HfZrS2Te2 (Cm)
functional: rVV10
lowest Γ-point phonon frequency excluding acoustic modes (imaginary reported as negative): 59.59 1/cm

CoNi3 (I4/mmm)
functional: HSE06
remark: doubtful: it relaxed to a cell whose proportions differ from the given one's by over 8%
lowest Γ-point phonon frequency excluding acoustic modes (imaginary reported as negative): 175.2 1/cm

Cs4AuHCl2 (P2/m), +1.5% axial strain along [010] at fixed cross-section
functional: r2SCAN
lowest Γ-point phonon frequency excluding acoustic modes (imaginary reported as negative): 22.80 1/cm

WPd3 (I4/mmm), at 2.5 GPa
functional: EAM (force field)
lowest Γ-point phonon frequency excluding acoustic modes (imaginary reported as negative): 118.7 1/cm

RbMgAs3O6 (R3)
functional: r2SCAN+D3(BJ)-ATM
lowest Γ-point phonon frequency excluding acoustic modes (imaginary reported as negative): 60.84 1/cm
average electronic part of the relative permittivity: 3.038
n_∞ (orientational average): 1.743
n_e − n_o: 0.119

InGa5P6 (Pmm2)
functional: PBEsol
lowest Γ-point phonon frequency excluding acoustic modes (imaginary reported as negative): 61.39 1/cm
average electronic part of the relative permittivity: 10.82
κ_l,avg (300 K): 43.59 W/mK
direction-averaged lattice contribution to the thermal conductivity at 300 K with every element isotopically pure: 45.76 W/mK
n_∞ (orientational average): 3.289

MgZnO2 (Pmmn), +1% biaxial strain in the (100) plane
functional: PBEsol
lowest Γ-point phonon frequency excluding acoustic modes (imaginary reported as negative): 128.2 1/cm
κ_l,avg (300 K): 10.10 W/mK
direction-averaged lattice contribution to the thermal conductivity at 300 K with every element isotopically pure: 10.23 W/mK

CaCdOS (P63mc), keeping the CaCdOSe lattice
functional: MACE-MPA-0+D3(BJ) (machine-learned potential)
lowest Γ-point phonon frequency excluding acoustic modes (imaginary reported as negative): 48.44 1/cm

CaMgSe2 (R-3m)
functional: PET-MAD-S 1.6 (machine-learned potential)
lowest Γ-point phonon frequency excluding acoustic modes (imaginary reported as negative): 120.1 1/cm
κ_l,avg (300 K): 6.427 W/mK
κ_L perpendicular to c at 300 K: 5.946 W/mK
c-axis κ_lat at 300 K: 7.388 W/mK
direction-averaged lattice contribution to the thermal conductivity at 300 K with every element isotopically pure: 6.728 W/mK

WRh2Al (P4/mmm)
functional: r2SCAN
lowest Γ-point phonon frequency excluding acoustic modes (imaginary reported as negative): 140.1 1/cm

TaVNbRu (P4mm)
functional: r2SCAN
lowest Γ-point phonon frequency excluding acoustic modes (imaginary reported as negative): 136.3 1/cm

CsBr2 (C2/m)
functional: PET-MAD-S 1.6 (machine-learned potential)
lowest Γ-point phonon frequency excluding acoustic modes (imaginary reported as negative): 22.42 1/cm

LaMnSi3 (I4mm)
functional: PET-OMat-S (machine-learned potential)
lowest Γ-point phonon frequency excluding acoustic modes (imaginary reported as negative): 136.6 1/cm

CdI2-type HfSe2, +1.5% [1-100]/[0001] shear strain
functional: rVV10
lowest Γ-point phonon frequency excluding acoustic modes (imaginary reported as negative): 82.43 1/cm

Sr2TaNbF14 (Pm), ε_biax = -0.75% in the (001) plane
functional: PBEsol
lowest Γ-point phonon frequency excluding acoustic modes (imaginary reported as negative): 49.80 1/cm
average electronic part of the relative permittivity: 2.571
n_∞ (orientational average): 1.603

Hf2RuPd (P4/mmm)
functional: PBEsol
lowest Γ-point phonon frequency excluding acoustic modes (imaginary reported as negative): 86.03 1/cm

Ga7P3As3Sb (R3m), +1.2% strain applied along the [0001] axis
functional: PBEsol
lowest Γ-point phonon frequency excluding acoustic modes (imaginary reported as negative): 33.31 1/cm

Hf3S4Se2 (P3m1)
functional: MACE-MPA-0+D3(BJ) (machine-learned potential)
lowest Γ-point phonon frequency excluding acoustic modes (imaginary reported as negative): 16.86 1/cm

Li3Cl2At (Imm2)
functional: PBEsol
lowest Γ-point phonon frequency excluding acoustic modes (imaginary reported as negative): 55.74 1/cm
average electronic part of the relative permittivity: 3.145
n_∞ (orientational average): 1.774

MgNbRh2 (P4/mmm)
functional: PET-OMat-S (machine-learned potential)
lowest Γ-point phonon frequency excluding acoustic modes (imaginary reported as negative): 107.9 1/cm

BaGeF6 (R-3)
functional: optPBE-vdW
lowest Γ-point phonon frequency excluding acoustic modes (imaginary reported as negative): 75.09 1/cm

β1-Ni3Si, +2% strain applied along the [110] axis
functional: PET-OMAD-S (machine-learned potential)
lowest Γ-point phonon frequency excluding acoustic modes (imaginary reported as negative): 193.3 1/cm

Ga2AlNAs2 (P3m1)
functional: PET-OMAD-S (machine-learned potential)
lowest Γ-point phonon frequency excluding acoustic modes (imaginary reported as negative): 55.01 1/cm

YAuOS (R-3m)
functional: SevenNet-l3i5 (machine-learned potential)
lowest Γ-point phonon frequency excluding acoustic modes (imaginary reported as negative): -88.61 1/cm